First-principles data

| formula | symmetry | system | method | result |
|---|---|---|---|---|
| intermetallic NiCu$_{4}$ | C2/m | -1% equibiaxial strain in (100) | DFT (LDA) | longest Ni bond length in the first coordination shell 2.473 Å; (100) out-of-plane strain 1.022 % |
| BC8 Sn | - | - | optB86b-vdW | electronic DOS in a window of about ±0.2 eV centered on the Fermi energy 0.320 states/eV per atom |